Simulation summary

Compound	Space group	Case	Theory	Remark	Result	experiment
Nb-V-Cr compound Nb2VCr	P4/mmm	-	HSE06 hybrid DFT	-	density of states N(E) averaged over approximately E_F ± 0.2 eV 0.990 states/eV per atom; avg. Fermi velocity v_F 4.923 10⁵ m/s; G_VRH 20.87 GPa; E_Hill 60.51 GPa; C11 324.5 GPa; C12 163.1 GPa	-
ZrMo2Se4Te2	Cm	-	r2SCAN+rVV10	-	density of states N(E) averaged over approximately E_F ± 0.2 eV 0.471 states/eV per atom	-
LiMnSb	P4/nmm	-	WC	not the ground state	density of states N(E) averaged over approximately E_F ± 0.2 eV 0.647 states/eV per atom; spin polarization near the Fermi level -28.84 %; largest atomic spin magnetic moment 3.950 Bohr magnetons	-
LaSc2Si4	Immm	-1% biaxial strain in the (001) plane	vdW-DF-C09	-	density of states N(E) averaged over approximately E_F ± 0.2 eV 0.437 states/eV per atom	-
InB3As4	Cm	-	r2SCAN meta-GGA	-	density of states N(E) averaged over approximately E_F ± 0.2 eV 0.205 states/eV per atom	-
Ag-Cu compound Ag2Cu3	R-3m	-	r2SCAN+rVV10	-	density of states N(E) averaged over approximately E_F ± 0.2 eV 0.276 states/eV per atom	-
LaScPtPdZn4	Amm2	-	HSE06 hybrid DFT	doubtful: it relaxed to a cell whose proportions differ from the given one's by over 8%	density of states N(E) averaged over approximately E_F ± 0.2 eV 0.357 states/eV per atom	-
Ba-Mg-Li compound Ba6MgLi	I4/mmm	-	vdW-DF-cx	-	density of states N(E) averaged over approximately E_F ± 0.2 eV 1.474 states/eV per atom	-
W-Mo-Pt compound W2MoPt	R-3m	-	HSE06 hybrid DFT	-	density of states N(E) averaged over approximately E_F ± 0.2 eV 0.646 states/eV per atom; avg. Fermi velocity v_F 5.079 10⁵ m/s	-
Y-Fe compound YFe2	Fd-3m	-	DFT (PBEsol)	-	density of states N(E) averaged over approximately E_F ± 0.2 eV 0.954 states/eV per atom; spin polarization near the Fermi level 0.65 %; largest atomic spin magnetic moment 1.696 Bohr magnetons	ordered moment = 1.77 μB (MgCu2 type, for Fe)
Ti6Y2N (titanium yttrium nitride)	P-3m1	-	DFT-LDA	-	density of states N(E) averaged over approximately E_F ± 0.2 eV 1.260 states/eV per atom	-
Ta2B (ditantalum boride)	I4/mcm	ε = +3% along [100], all other strain components zero	vdW-DF-cx	-	density of states N(E) averaged over approximately E_F ± 0.2 eV 0.484 states/eV per atom	-
Hf4ScGaN2 (hafnium scandium gallium nitride)	P-6m2	under uniaxial strain of +2% in the [1-100] direction	LAK	-	density of states N(E) averaged over approximately E_F ± 0.2 eV 0.442 states/eV per atom	-
LaPt5As (lanthanum platinum arsenide)	P4/mmm	-	WC	-	density of states N(E) averaged over approximately E_F ± 0.2 eV 0.375 states/eV per atom	-
Zr2AlO	P63/mmc	on the lattice of Ti2AlO	PBEsol+U	-	density of states N(E) averaged over approximately E_F ± 0.2 eV 0.551 states/eV per atom	-
CrVMoN3 (chromium vanadium molybdenum nitride)	P3m1	-	r2SCAN meta-GGA	-	density of states N(E) averaged over approximately E_F ± 0.2 eV 0.724 states/eV per atom; spin polarization near the Fermi level 28.57 %; largest atomic spin magnetic moment 2.228 Bohr magnetons	-
mitrofanovite Pt3Te4	R-3m	-	TPSS	-	density of states N(E) averaged over approximately E_F ± 0.2 eV 0.328 states/eV per atom	-
HfNiSi3	Cmmm	-	r2SCAN meta-GGA	-	density of states N(E) averaged over approximately E_F ± 0.2 eV 0.189 states/eV per atom	-
MnAl (manganese aluminum)	Pm-3m	-	HSE06 hybrid DFT	-	density of states N(E) averaged over approximately E_F ± 0.2 eV 0.259 states/eV per atom; spin polarization near the Fermi level -49.81 %; largest atomic spin magnetic moment 3.834 Bohr magnetons	MnAl (τ, P4/mmm): ordered moment = 1.94 μB (for Mn)
Nb-Co-Cu compound Nb2Co3Cu	R-3m	-	HSE06 hybrid DFT	-	density of states N(E) averaged over approximately E_F ± 0.2 eV 0.551 states/eV per atom; G_VRH 108.1 GPa; E_Hill 279.7 GPa; C11 376.5 GPa; C12 121.4 GPa; C13 159.9 GPa	-
NiAuAgIn2	P3m1	-3% uniaxial strain along [11-20]	WC	-	density of states N(E) averaged over approximately E_F ± 0.2 eV 0.475 states/eV per atom	-
Sc2YB2N5	R3m	external pressure of 1.5 GPa	SCAN	-	density of states N(E) averaged over approximately E_F ± 0.2 eV 0.443 states/eV per atom	-
Mn3Si (trimanganese silicide)	Pm-3n	external pressure of 4 GPa	HISS	-	density of states N(E) averaged over approximately E_F ± 0.2 eV 0.341 states/eV per atom; spin polarization near the Fermi level 7.66 %; largest atomic spin magnetic moment 4.117 Bohr magnetons	Mn3Si (Heusler type, Fm-3m) at ambient pressure: ordered moment = 2 μB (for Mn, Mn I site, approximate)
Mg6MnAs2	P-62m	+1.5% uniaxial strain along [0001], other dimensions held	TM	-	density of states N(E) averaged over approximately E_F ± 0.2 eV 0.524 states/eV per atom; spin polarization near the Fermi level -57.26 %; largest atomic spin magnetic moment 3.646 Bohr magnetons; strain energy E_s 1.071 meV per atom; uniaxial stress (tension positive) 1.095 GPa	-
Pt-Ni-Sn compound Pt2NiSn	P4/mmm	-	DFT (PBEsol)	-	density of states N(E) averaged over approximately E_F ± 0.2 eV 0.398 states/eV per atom; avg. Fermi velocity v_F 2.352 10⁵ m/s; G_VRH 81.38 GPa; E_Hill 217.0 GPa; C11 304.7 GPa; C12 178.4 GPa	-
Hg2Al3	P-3m1	-	WC	-	density of states N(E) averaged over approximately E_F ± 0.2 eV 0.356 states/eV per atom	-
Sc5HfCu4	P4/mmm	-	r2SCAN meta-GGA	-	density of states N(E) averaged over approximately E_F ± 0.2 eV 0.759 states/eV per atom; G_VRH 43.83 GPa; E_Hill 113.2 GPa; C11 146.8 GPa; C12 62.45 GPa; C13 64.15 GPa	-
Cu2InBi2	P21/m	-	WC	doubtful	density of states N(E) averaged over approximately E_F ± 0.2 eV 0.360 states/eV per atom	-
Sr2Pt4Si3 (strontium platinum silicide)	I-4m2	ε_biax = -3% in the (100) plane, all other strains zero	r2SCAN-L	-	density of states N(E) averaged over approximately E_F ± 0.2 eV 0.576 states/eV per atom	-
kotulskite (palladium monotelluride)	P63/mmc	[0001], [1-100] shear strain component = +3.38%	mBEEF	-	density of states N(E) averaged over approximately E_F ± 0.2 eV 0.497 states/eV per atom; avg. Fermi velocity v_F 6.043 10⁵ m/s	-
Hf-Ru-Rh compound Hf3RuRh2	P4/mmm	external pressure of 12 GPa	r2SCAN meta-GGA	-	density of states N(E) averaged over approximately E_F ± 0.2 eV 0.645 states/eV per atom	-
Ir-Rh-Ni compound Ir7RhNi2	P3m1	under uniaxial strain of -3% in the [0001] direction	DFT (PBEsol)	doubtful: the average over energy may be far from the value at the Fermi level itself, and can even change the other way	density of states N(E) averaged over approximately E_F ± 0.2 eV 1.291 states/eV per atom	-